Simulation summary

orthorhombic LaBrI2 (Cmcm), freestanding sheet, 1-layer by r²SCAN+D3(BJ) -> E_vac − E_VBM 6.55 eV
monoclinic Mo3S2SeTe3 (Cm), freestanding sheet, 1-layer by r²SCAN+rVV10+SOC (remark: doubtful) -> E_vac − E_VBM 5.58 eV
orthorhombic silicon monotelluride (SiTe) (Cmc2_1), freestanding sheet, 3-layer stack by HISS+SOC -> E_vac − E_VBM 5.03 eV
rhombohedral ordered Hg0.5Mg0.5Te(11-20) (R3m), 4.6 Å slab by DFT (PBEsol) -> E_vac − E_VBM 5.46 eV
orthorhombic Sr2ZnPAs(110) (Cmc2_1), 16.3 Å slab by r2SCAN meta-GGA -> E_vac − E_VBM 2.75 eV
monoclinic Y2LuScO6(001) (P2_1/c), 8.6 Å slab by r2SCAN meta-GGA -> E_vac − E_VBM 5.69 eV
Al5P2Sb3 (I-4m2), (100) surface, 6.2 Å film by HSE12s -> E_vac − E_VBM 5.15 eV
HgGa2Se2, (010) slab, film thickness ca. 9 Å, Miller–Bravais indices {11-20} in the underlying hexagonal lattice by WC -> E_vac − E_VBM 4.98 eV
tetragonal cadmium selenide (CdSe) (P4_2/mnm), (001) slab, 6.5 Å slab by DFT-LDA -> E_vac − E_VBM 5.67 eV; vs experimental value: CdSe (P63mc): ionisation energy 6.65 eV
tetragonal KNaLaNbO5(100) (P4/nmm), 11.5 Å slab by MS0 -> E_vac − E_VBM 4.20 eV
lead(IV) sulfide (PbS2), (010) slab, approximately 10 Å thick, with Sn on the outermost Pb sites by HSE06 hybrid DFT -> E_vac − E_VBM 4.69 eV
monoclinic MgFeF4(001) (C2/c), 3.6 Å slab by DFT (PBEsol) -> E_vac − E_VBM 5.15 eV
orthorhombic barium zincate (BaZnO2) (Pna2_1), (010) slab, 11.0 Å slab by DFT (PBEsol) -> E_vac − E_VBM 3.76 eV
hexagonal Cs2AgAuTe2(11-20) (P-6m2), 7.1 Å slab by TASK -> E_vac − E_VBM 4.10 eV
triclinic RbICl(100) (P-1), 18.3 Å slab by HSE06 hybrid DFT -> E_vac − E_VBM 6.04 eV
K2NiF4-type Ba2ZrO4(100), 10.4 Å slab by DFT (PBEsol) -> E_vac − E_VBM 3.83 eV
dicalcium manganate (Ca2MnO4), (010) slab, ca. 14 Å thick, in the ordered crystal's own setting, outermost Ca sites occupied by Mg by DFT (PBEsol) -> E_vac − E_VBM 5.60 eV
orthorhombic ordered GeS0.5Te0.5 (Pmc2_1), freestanding sheet, 2-layer stack by HSE06 hybrid DFT (remark: doubtful) -> E_vac − E_VBM 4.52 eV
rhombohedral hafnium diselenide (HfSe2) (R-3m), freestanding sheet, 1-layer by r²SCAN+D3(BJ) -> E_vac − E_VBM 5.90 eV
monoclinic InGa2Al2Sb5(010) (Cm), 4.4 Å slab by r2SCAN meta-GGA -> E_vac − E_VBM 5.17 eV
monoclinic HfV2O6(110) (C2/m), 9.7 Å slab by DFT (PBEsol) -> E_vac − E_VBM 4.58 eV
Li6NCl3 (P-3m1), (11-20) surface, 7.2 Å film by TASK -> E_vac − E_VBM 3.16 eV
rhombohedral HgGa4Sb4Te(11-20) (R3m), 4.4 Å slab by DFT (PBEsol) -> E_vac − E_VBM 4.92 eV
CaAl2Te4, (100) slab, ca. 12 Å thick, in the ordered crystal's own setting, outermost Te sites occupied by Se by r2SCAN meta-GGA -> E_vac − E_VBM 6.05 eV
GaSF, sheet by HISS (remark: doubtful) -> E_vac − E_VBM 8.26 eV
orthorhombic MgCdZnS3(100) (Imm2), 7.9 Å slab by r2SCAN meta-GGA -> E_vac − E_VBM 6.31 eV
Na3Ca2BiO6 (Fddd), (001) surface, 14.9 Å film by r2SCAN meta-GGA -> E_vac − E_VBM 4.35 eV
monoclinic Mg2HgSe3(010) (Cc), 12.7 Å slab by rev-vdW-DF2 -> E_vac − E_VBM 6.13 eV
monoclinic Mg2TaN3(110) (C2/c), 14.9 Å slab by vdW-DF-C09 -> E_vac − E_VBM 4.17 eV
rhombohedral HNiOCl(010) (R3m), 8.1 Å slab by r2SCAN meta-GGA -> E_vac − E_VBM 6.67 eV
monoclinic MgCdZn2Se4(010) (Cm), 10.3 Å slab by HSE06 hybrid DFT -> E_vac − E_VBM 6.39 eV
TiGa2F8 (C2/m), (010) surface, 3.4 Å film by DFT (PBEsol) -> E_vac − E_VBM 7.57 eV